Relaxed structures from a DFT study of the reaction SiH3* → SiH2* + H* (further dissociation; following SiH3(NiPr2) → SiH3* + NiPr2*; the grafted Si is bonded to one O of the surface) on bare wurtzite ZnO(10-10)

They can include metastable forms and reference structures, such as a clean host or a free molecule. Learned potentials proposed many of the starting structures, and made any amorphous part.

A slab (C6H17NO64SiZn64), relaxed in r2SCAN+rVV10 with the first 64 atoms held:
153
Lattice="12.9027 0 0 0 10.3924 0 0 0 27.5" pbc="T T F"
O 1.611 1.972 6
O 4.837 1.972 6
O 8.062 1.972 6
O 11.288 1.972 6
O 1.611 7.168 6
O 4.837 7.168 6
O 8.062 7.168 6
O 11.288 7.168 6
Zn 1.607 0.163 6.344
Zn 4.833 0.163 6.344
Zn 8.059 0.163 6.344
Zn 11.284 0.163 6.344
Zn 1.607 5.359 6.344
Zn 4.833 5.359 6.344
Zn 8.059 5.359 6.344
Zn 11.284 5.359 6.344
Zn 3.224 2.578 6.815
Zn 6.45 2.578 6.815
Zn 9.675 2.578 6.815
Zn 12.901 2.578 6.815
Zn 3.224 7.774 6.815
Zn 6.45 7.774 6.815
Zn 9.675 7.774 6.815
Zn 12.901 7.774 6.815
O 3.22 4.541 6.964
O 6.446 4.541 6.964
O 9.671 4.541 6.964
O 12.897 4.541 6.964
O 3.22 9.737 6.964
O 6.446 9.737 6.964
O 9.671 9.737 6.964
O 12.897 9.737 6.964
O 0.003 1.941 8.765
O 3.228 1.941 8.765
O 6.454 1.941 8.765
O 9.68 1.941 8.765
O 0.003 7.137 8.765
O 3.228 7.137 8.765
O 6.454 7.137 8.765
O 9.68 7.137 8.765
Zn -0.001 5.179 8.878
Zn 3.225 5.179 8.878
Zn 6.45 5.179 8.878
Zn 9.676 5.179 8.878
Zn -0.001 10.376 8.878
Zn 3.225 10.376 8.878
Zn 6.45 10.376 8.878
Zn 9.676 10.376 8.878
Zn 1.616 2.556 9.675
Zn 4.841 2.556 9.675
Zn 8.067 2.556 9.675
Zn 11.293 2.556 9.675
Zn 1.616 7.752 9.675
Zn 4.841 7.752 9.675
Zn 8.067 7.752 9.675
Zn 11.293 7.752 9.675
O 1.612 4.53 9.758
O 4.838 4.53 9.758
O 8.064 4.53 9.758
O 11.289 4.53 9.758
O 1.612 9.726 9.758
O 4.838 9.726 9.758
O 8.064 9.726 9.758
O 11.289 9.726 9.758
O 4.835 1.918 11.572
O 8.07 1.916 11.571
O 11.287 1.946 11.566
O 1.618 1.954 11.567
Zn 1.644 5.188 11.62
Zn 4.845 5.178 11.633
Zn 8.062 5.175 11.639
Zn 11.249 5.188 11.618
O 11.303 7.15 11.564
O 1.606 7.15 11.569
O 4.818 7.159 11.586
O 8.087 7.156 11.583
Zn 1.666 10.381 11.573
Zn 11.231 10.372 11.578
Zn 4.837 10.331 11.661
Zn 8.077 10.329 11.665
O 0.002 9.672 12.343
Zn 6.454 2.578 12.445
Zn 12.901 2.692 12.352
Zn 3.237 2.587 12.457
Zn 9.669 2.577 12.462
O 12.896 4.623 12.515
Zn 3.188 7.791 12.499
Zn 6.453 7.767 12.468
Zn 9.72 7.79 12.491
O 3.236 4.544 12.554
O 6.45 4.541 12.554
O 9.669 4.534 12.562
Zn 0.002 7.699 12.555
O 6.455 9.732 12.583
O 3.185 9.77 12.619
O 9.719 9.768 12.642
Zn 12.891 0.072 14.005
O 0.005 1.985 14.249
O 3.175 1.902 14.394
O 6.449 1.928 14.371
O 9.727 1.911 14.397
Zn 12.89 5.288 14.426
O 3.154 7.244 14.396
O 6.461 7.151 14.397
O 9.752 7.198 14.369
Zn 6.445 5.173 14.504
Zn 9.659 5.226 14.491
Zn 3.239 5.268 14.465
O 12.895 7.273 14.481
Zn 3.166 10.336 14.532
Zn 6.457 10.345 14.536
Zn 9.754 10.341 14.578
Zn 1.597 2.831 14.92
Zn 11.314 2.825 14.94
Zn 4.817 2.741 14.959
Zn 8.082 2.737 14.962
Zn 4.826 7.917 15.05
Zn 8.108 7.931 15.002
O 1.597 4.633 15.218
O 4.81 4.558 15.298
O 8.067 4.551 15.298
O 11.308 4.626 15.282
O 4.791 9.774 15.325
O 8.114 9.761 15.342
O 1.302 9.817 15.486
O 11.594 9.958 15.48
Zn 11.289 7.528 15.6
Zn 1.597 7.641 15.578
Si 12.9 10.138 16.492
H 0.092 1.163 16.957
H 11.002 7.456 17.101
H 4.865 7.897 17.096
H 0.456 5.702 17.208
H 4.381 6.157 17.22
N 1.929 7.135 17.402
H 3.166 9.596 17.394
H 2.617 4.494 17.463
H 12.856 9.224 17.641
C 4.421 7.116 17.739
C 1.167 6.024 17.973
C 3.031 7.598 18.223
C 2.031 4.806 18.328
C 3.039 9.117 18.369
H 1.383 3.979 18.63
H 5.12 7.027 18.576
H 2.11 9.467 18.821
H 12.581 7.285 18.922
H 3.875 9.435 18.995
H 2.707 5.013 19.161
C 0.349 6.47 19.193
H 2.899 7.174 19.225
H 12.647 5.635 19.552
H 0.991 6.795 20.015

A slab (C6H17NO64SiZn64), relaxed in r2SCAN+rVV10 with the first 64 atoms held:
153
Lattice="12.9027 0 0 0 10.3924 0 0 0 27.5" pbc="T T F"
O 1.611 1.972 6
O 4.837 1.972 6
O 8.062 1.972 6
O 11.288 1.972 6
O 1.611 7.168 6
O 4.837 7.168 6
O 8.062 7.168 6
O 11.288 7.168 6
Zn 1.607 0.163 6.344
Zn 4.833 0.163 6.344
Zn 8.059 0.163 6.344
Zn 11.284 0.163 6.344
Zn 1.607 5.359 6.344
Zn 4.833 5.359 6.344
Zn 8.059 5.359 6.344
Zn 11.284 5.359 6.344
Zn 3.224 2.578 6.815
Zn 6.45 2.578 6.815
Zn 9.675 2.578 6.815
Zn 12.901 2.578 6.815
Zn 3.224 7.774 6.815
Zn 6.45 7.774 6.815
Zn 9.675 7.774 6.815
Zn 12.901 7.774 6.815
O 3.22 4.541 6.964
O 6.446 4.541 6.964
O 9.671 4.541 6.964
O 12.897 4.541 6.964
O 3.22 9.737 6.964
O 6.446 9.737 6.964
O 9.671 9.737 6.964
O 12.897 9.737 6.964
O 0.003 1.941 8.765
O 3.228 1.941 8.765
O 6.454 1.941 8.765
O 9.68 1.941 8.765
O 0.003 7.137 8.765
O 3.228 7.137 8.765
O 6.454 7.137 8.765
O 9.68 7.137 8.765
Zn -0.001 5.179 8.878
Zn 3.225 5.179 8.878
Zn 6.45 5.179 8.878
Zn 9.676 5.179 8.878
Zn -0.001 10.376 8.878
Zn 3.225 10.376 8.878
Zn 6.45 10.376 8.878
Zn 9.676 10.376 8.878
Zn 1.616 2.556 9.675
Zn 4.841 2.556 9.675
Zn 8.067 2.556 9.675
Zn 11.293 2.556 9.675
Zn 1.616 7.752 9.675
Zn 4.841 7.752 9.675
Zn 8.067 7.752 9.675
Zn 11.293 7.752 9.675
O 1.612 4.53 9.758
O 4.838 4.53 9.758
O 8.064 4.53 9.758
O 11.289 4.53 9.758
O 1.612 9.726 9.758
O 4.838 9.726 9.758
O 8.064 9.726 9.758
O 11.289 9.726 9.758
O 1.616 1.947 11.564
O 4.837 1.915 11.57
O 8.072 1.918 11.569
O 11.289 1.943 11.565
Zn 1.646 5.199 11.616
Zn 4.846 5.183 11.629
Zn 8.065 5.171 11.641
Zn 11.24 5.197 11.612
O 1.603 7.16 11.577
O 4.81 7.161 11.586
O 8.08 7.151 11.575
O 11.315 7.157 11.567
Zn 1.673 10.371 11.576
Zn 11.238 10.367 11.584
Zn 4.833 10.326 11.669
Zn 8.077 10.331 11.664
Zn -0.001 2.689 12.348
Zn 6.454 2.58 12.442
O 0.005 9.68 12.359
Zn 3.236 2.569 12.46
Zn 9.672 2.573 12.464
O 3.234 4.529 12.535
O 6.449 4.543 12.549
O 12.893 4.621 12.492
Zn 3.185 7.802 12.52
Zn 6.449 7.76 12.471
Zn 9.714 7.792 12.473
O 9.672 4.528 12.56
Zn 0.006 7.712 12.58
O 6.458 9.727 12.573
O 3.186 9.78 12.636
O 9.718 9.766 12.632
Zn 0.046 0.117 14.009
O 0.023 2.032 14.261
O 9.741 7.188 14.336
O 3.162 1.926 14.402
O 6.459 1.922 14.361
O 9.725 1.891 14.393
Zn 3.289 5.246 14.428
Zn 12.825 5.254 14.386
O 3.166 7.219 14.4
O 6.457 7.154 14.397
Zn 6.453 5.176 14.502
Zn 9.657 5.229 14.494
O 12.876 7.245 14.506
Zn 6.468 10.34 14.523
Zn 3.127 10.339 14.576
Zn 9.769 10.32 14.576
Zn 1.611 2.902 14.93
Zn 4.827 2.717 14.962
Zn 8.088 2.73 14.962
Zn 11.301 2.796 14.961
Zn 8.112 7.922 15.006
Zn 4.822 7.942 15.056
O 1.589 4.726 15.203
O 4.829 4.537 15.293
O 8.069 4.543 15.294
O 11.287 4.599 15.295
O 4.795 9.798 15.306
O 8.12 9.754 15.335
O 11.614 9.926 15.447
O 1.324 9.922 15.484
Zn 1.568 7.261 15.625
Zn 11.263 7.592 15.593
Si 0.01 10.109 16.482
H 4.737 6.726 16.868
H 12.892 1.105 17.038
H 10.775 7.547 17.045
H 3.249 8.895 16.987
H 0.159 5.372 17.243
H 2.583 4.477 17.32
N 2.164 7.217 17.425
H 5.43 8.253 17.561
H 0.011 9.117 17.571
C 4.67 7.472 17.68
C 3.264 8.109 17.751
C 0.345 5.805 18.231
C 2.684 4.92 18.312
H 12.596 6.67 18.349
C 1.809 6.188 18.385
H 3.738 5.127 18.487
H 4.919 6.911 18.583
H 0.063 5.053 18.971
H 2.35 4.2 19.064
C 3.108 8.83 19.096
H 2.116 9.277 19.178
H 3.856 9.621 19.172
H 1.938 6.609 19.393
H 3.256 8.157 19.941

A slab (C6H17NO64SiZn64), relaxed in r2SCAN+rVV10 with the first 64 atoms held:
153
Lattice="12.9027 0 0 0 10.3924 0 0 0 27.5" pbc="T T F"
O 1.611 1.972 6
O 4.837 1.972 6
O 8.062 1.972 6
O 11.288 1.972 6
O 1.611 7.168 6
O 4.837 7.168 6
O 8.062 7.168 6
O 11.288 7.168 6
Zn 1.607 0.163 6.344
Zn 4.833 0.163 6.344
Zn 8.059 0.163 6.344
Zn 11.284 0.163 6.344
Zn 1.607 5.359 6.344
Zn 4.833 5.359 6.344
Zn 8.059 5.359 6.344
Zn 11.284 5.359 6.344
Zn 3.224 2.578 6.815
Zn 6.45 2.578 6.815
Zn 9.675 2.578 6.815
Zn 12.901 2.578 6.815
Zn 3.224 7.774 6.815
Zn 6.45 7.774 6.815
Zn 9.675 7.774 6.815
Zn 12.901 7.774 6.815
O 3.22 4.541 6.964
O 6.446 4.541 6.964
O 9.671 4.541 6.964
O 12.897 4.541 6.964
O 3.22 9.737 6.964
O 6.446 9.737 6.964
O 9.671 9.737 6.964
O 12.897 9.737 6.964
O 0.003 1.941 8.765
O 3.228 1.941 8.765
O 6.454 1.941 8.765
O 9.68 1.941 8.765
O 0.003 7.137 8.765
O 3.228 7.137 8.765
O 6.454 7.137 8.765
O 9.68 7.137 8.765
Zn -0.001 5.179 8.878
Zn 3.225 5.179 8.878
Zn 6.45 5.179 8.878
Zn 9.676 5.179 8.878
Zn -0.001 10.376 8.878
Zn 3.225 10.376 8.878
Zn 6.45 10.376 8.878
Zn 9.676 10.376 8.878
Zn 1.616 2.556 9.675
Zn 4.841 2.556 9.675
Zn 8.067 2.556 9.675
Zn 11.293 2.556 9.675
Zn 1.616 7.752 9.675
Zn 4.841 7.752 9.675
Zn 8.067 7.752 9.675
Zn 11.293 7.752 9.675
O 1.612 4.53 9.758
O 4.838 4.53 9.758
O 8.064 4.53 9.758
O 11.289 4.53 9.758
O 1.612 9.726 9.758
O 4.838 9.726 9.758
O 8.064 9.726 9.758
O 11.289 9.726 9.758
O 4.836 1.919 11.572
O 8.071 1.914 11.572
O 11.285 1.947 11.566
O 1.62 1.953 11.566
Zn 1.645 5.187 11.62
Zn 4.843 5.176 11.634
Zn 8.063 5.175 11.639
Zn 11.249 5.183 11.62
O 1.611 7.15 11.564
O 11.293 7.145 11.559
O 4.822 7.156 11.582
O 8.086 7.157 11.586
Zn 1.671 10.38 11.575
Zn 11.229 10.373 11.579
Zn 4.839 10.331 11.662
Zn 8.077 10.326 11.668
O 0.002 9.676 12.341
Zn 6.455 2.576 12.446
Zn 0 2.688 12.351
Zn 3.237 2.582 12.461
Zn 9.668 2.576 12.465
O 12.898 4.619 12.516
Zn 12.9 7.702 12.526
Zn 3.195 7.795 12.494
Zn 6.45 7.766 12.473
Zn 9.719 7.787 12.499
O 3.233 4.539 12.555
O 6.45 4.54 12.552
O 9.669 4.533 12.565
O 6.455 9.732 12.589
O 3.189 9.774 12.625
O 9.72 9.765 12.645
Zn 12.895 0.07 14.006
O 0.009 1.985 14.247
O 3.176 1.902 14.398
O 6.447 1.926 14.373
O 9.728 1.904 14.398
Zn 12.885 5.273 14.431
O 3.162 7.242 14.381
O 6.457 7.152 14.4
O 9.75 7.199 14.382
O 12.869 7.26 14.44
Zn 6.446 5.173 14.501
Zn 9.662 5.225 14.495
Zn 3.234 5.265 14.464
Zn 3.17 10.333 14.546
Zn 6.454 10.343 14.543
Zn 9.759 10.335 14.583
Zn 1.599 2.833 14.93
Zn 11.315 2.817 14.944
Zn 4.817 2.745 14.961
Zn 8.083 2.733 14.963
Zn 8.101 7.93 15.006
Zn 4.825 7.921 15.075
O 1.595 4.636 15.241
O 8.067 4.548 15.293
O 4.81 4.562 15.294
O 11.305 4.617 15.289
O 4.794 9.773 15.349
O 8.116 9.759 15.346
Zn 1.557 7.61 15.514
O 1.313 9.826 15.48
O 11.606 9.947 15.491
Zn 11.29 7.53 15.603
Si 0.016 10.147 16.494
H 4.485 6.597 16.751
H 0.097 1.183 16.933
H 11.092 7.441 17.116
H 0.71 5.673 17.298
N 1.984 7.258 17.341
H 3.211 8.88 17.252
H 2.996 4.733 17.588
C 4.496 7.235 17.649
H 5.306 7.973 17.603
H 0.003 9.258 17.664
C 3.142 7.963 17.857
C 1.384 6.123 18.033
C 2.371 5.021 18.435
H 4.732 6.541 18.458
H 1.81 4.143 18.767
H 12.734 7.33 18.961
C 0.498 6.511 19.229
H 3.012 5.33 19.263
C 3.047 8.419 19.316
H 12.78 5.651 19.494
H 2.116 8.956 19.497
H 3.883 9.085 19.538
H 3.102 7.576 20.006
H 1.077 6.793 20.108

A slab (C6H17NO64SiZn64), relaxed in r2SCAN+rVV10 with the first 64 atoms held:
153
Lattice="12.9027 0 0 0 10.3924 0 0 0 27.5" pbc="T T F"
O 1.611 1.972 6
O 4.837 1.972 6
O 8.062 1.972 6
O 11.288 1.972 6
O 1.611 7.168 6
O 4.837 7.168 6
O 8.062 7.168 6
O 11.288 7.168 6
Zn 1.607 0.163 6.344
Zn 4.833 0.163 6.344
Zn 8.059 0.163 6.344
Zn 11.284 0.163 6.344
Zn 1.607 5.359 6.344
Zn 4.833 5.359 6.344
Zn 8.059 5.359 6.344
Zn 11.284 5.359 6.344
Zn 3.224 2.578 6.815
Zn 6.45 2.578 6.815
Zn 9.676 2.578 6.815
Zn 12.901 2.578 6.815
Zn 3.224 7.774 6.815
Zn 6.45 7.774 6.815
Zn 9.676 7.774 6.815
Zn 12.901 7.774 6.815
O 3.22 4.541 6.964
O 6.446 4.541 6.964
O 9.672 4.541 6.964
O 12.897 4.541 6.964
O 3.22 9.737 6.964
O 6.446 9.737 6.964
O 9.672 9.737 6.964
O 12.897 9.737 6.964
O 0.003 1.941 8.765
O 3.228 1.941 8.765
O 6.454 1.941 8.765
O 9.68 1.941 8.765
O 0.003 7.137 8.765
O 3.228 7.137 8.765
O 6.454 7.137 8.765
O 9.68 7.137 8.765
Zn -0.001 5.179 8.878
Zn 3.225 5.179 8.878
Zn 6.45 5.179 8.878
Zn 9.676 5.179 8.878
Zn -0.001 10.376 8.878
Zn 3.225 10.376 8.878
Zn 6.45 10.376 8.878
Zn 9.676 10.376 8.878
Zn 1.616 2.556 9.675
Zn 4.841 2.556 9.675
Zn 8.067 2.556 9.675
Zn 11.293 2.556 9.675
Zn 1.616 7.752 9.675
Zn 4.841 7.752 9.675
Zn 8.067 7.752 9.675
Zn 11.293 7.752 9.675
O 1.612 4.53 9.758
O 4.838 4.53 9.758
O 8.064 4.53 9.758
O 11.289 4.53 9.758
O 1.612 9.726 9.758
O 4.838 9.726 9.758
O 8.064 9.726 9.758
O 11.289 9.726 9.758
O 11.275 1.953 11.545
O 11.297 7.136 11.536
O 1.619 1.931 11.571
O 4.88 1.939 11.582
O 8.087 1.932 11.554
Zn 1.629 5.17 11.634
Zn 4.836 5.153 11.646
Zn 8.057 5.181 11.631
Zn 11.305 5.173 11.624
O 1.608 7.144 11.56
O 4.793 7.139 11.592
O 8.1 7.163 11.606
Zn 1.637 10.35 11.616
Zn 4.833 10.357 11.634
Zn 8.062 10.359 11.609
Zn 11.247 10.389 11.603
Zn 12.883 2.589 12.437
Zn 9.675 2.694 12.44
Zn 6.433 7.742 12.427
Zn 3.246 2.563 12.454
Zn 6.512 2.583 12.507
O 0.011 4.533 12.506
O 6.457 4.544 12.545
Zn 12.895 7.776 12.474
O 6.462 9.715 12.537
O 9.668 9.656 12.526
O 12.861 9.76 12.496
O 3.227 4.525 12.551
O 9.679 4.645 12.558
Zn 9.765 7.669 12.572
Zn 3.163 7.767 12.552
O 3.232 9.736 12.558
O 9.744 1.902 14.205
Zn 0.272 0.003 14.283
O 0.015 1.895 14.341
O 12.758 7.208 14.297
Zn 9.545 10.391 14.282
O 3.242 1.893 14.38
O 6.533 1.898 14.403
Zn 12.849 5.242 14.402
O 6.477 7.114 14.382
Zn 6.41 10.367 14.418
Zn 6.521 5.093 14.514
Zn 3.224 5.176 14.493
O 3.118 7.146 14.466
Zn 3.249 10.29 14.527
Zn 9.692 5.197 14.552
O 9.816 7.241 14.577
Zn 8.106 7.946 14.84
Zn 1.625 2.781 14.923
H 7.968 9.615 14.944
Zn 4.888 2.719 14.951
Zn 4.797 7.849 14.99
Zn 11.289 2.625 15.154
O 11.306 4.472 15.231
O 1.565 4.588 15.24
O 8.111 4.434 15.289
O 4.85 4.542 15.271
O 1.623 9.628 15.253
O 4.902 9.682 15.312
Zn 8.208 2.558 15.395
Zn 1.447 7.692 15.46
Zn 11.547 7.987 15.656
O 10.725 9.843 15.781
O 8.718 1.132 16.599
H 12.38 5.625 16.666
H 11.205 1.709 16.794
Si 10.165 0.549 16.904
N 0.175 7.557 17.043
H 0.561 10.28 17.163
H 2.691 8.893 17.354
C 12.629 6.223 17.544
H 1.666 5.279 17.702
H 10.54 6.802 17.731
H 2.636 7.279 18.111
C 0.311 9.831 18.126
C 2.277 8.306 18.182
C 0.745 8.378 18.156
C 0.775 5.425 18.314
C 11.329 6.342 18.341
H 12.147 9.911 18.311
H 10.25 10.387 18.268
H 0.368 4.437 18.543
H 10.969 5.354 18.634
H 0.827 0.002 18.908
H 0.382 7.954 19.099
H 2.669 8.735 19.108
H 11.444 6.945 19.245
H 1.053 5.893 19.261
